Within r²SCAN, ordered ScMg₀.₅Zn₀.₅ in P4/mmm is found to have an unscreened Drude plasma energy of 3.10 eV, a smallest principal value of unscreened ħω_p of 3.02 eV, a lowest bulk plasmon energy of 12.63 eV, a quasi-static Q_LSPR (−ε1/ε2) at 633 nm of 0.39, a total solar absorptance of an opaque surface of 42 % and a VLT (10 nm film) of 31 %.
V₅W₂Ir in I4/mmm was studied in r²SCAN, where its product of resistivity and electron mean free path along the least favourable axis equals 12.7 ×10⁻¹⁶ Ω m².